TiK2Si3O9 (R3) | HSE06 hybrid DFT | calculated min. direct gap: 5.39 eV
orthorhombic RhHoO3 | r2SCAN meta-GGA | cell volume per atom: 11 Å³/atom